Simulation summary

At the r2SCAN + spin-orbit coupling level, LuCm(PO₄)₂ (I4̄m2) shows a magnetocrystalline anisotropy constant of 0.54 MJ/m³ and a magnetocrystalline anisotropy (MCA) of 0.49 meV per magnetic atom.